tetragonal Li₂BaTiO₄ in I4̄2m by DFT-PBEsol => hole effective mass (harmonic mean over directions) 1.279 m_e, modulus of rigidity (Hill average) 32.73 GPa, Young's modulus E in the Hill approximation 86.48 GPa, C11 141.6 GPa, C12 64.16 GPa
rhombohedral RbOsF₆ in R3̄m by DFT-r2SCAN (remark: doubtful) => hole effective mass (harmonic mean over directions) 6.677 m_e
tetragonal Na₃ReO₄ in I4̄2m by DFT-r2SCAN => hole effective mass (harmonic mean over directions) 5.680 m_e
monoclinic Rb₂PdAsP in P2₁/m by rMS-RPBEl (remark: doubtful) => hole effective mass (harmonic mean over directions) 0.819 m_e
monoclinic Cd₂HgZnSe₄ in Cm by SOGGA11 => hole effective mass (harmonic mean over directions) 0.322 m_e
Sc3In3GaN7 in R3m by DFT (LDA) => hole effective mass (harmonic mean over directions) 0.455 m_e
antiperovskite Mg₃NBi by DFT (LDA) => hole effective mass (harmonic mean over directions) 0.133 m_e, modulus of rigidity (Hill average) 61.96 GPa, Young's modulus E in the Hill approximation 149.2 GPa, C11 149.6 GPa, C12 51.17 GPa
rhombohedral SrPdBr₆ in R3̄ by DFT-PBEsol (remark: doubtful: two programs disagree under PBEsol) => hole effective mass (harmonic mean over directions) 3.360 m_e
rhombohedral BeZn₃TeS₃ in R3m by PBEsol+D3(BJ) => hole effective mass (harmonic mean over directions) 0.371 m_e
GaAsS4 in I-4 by r2SCAN+D4 (remark: doubtful) => hole effective mass (harmonic mean over directions) 0.904 m_e
triclinic ZnGa₂Se₃Te in P1 by DFT-r2SCAN => hole effective mass (harmonic mean over directions) 0.311 m_e, maximum phonon frequency at Γ (simulation cell) 243.5 cm-1
CdAlInSeTe3 in P1 by r2SCAN+D3(BJ)-ATM => hole effective mass (harmonic mean over directions) 0.337 m_e, maximum phonon frequency at Γ (simulation cell) 343.2 cm-1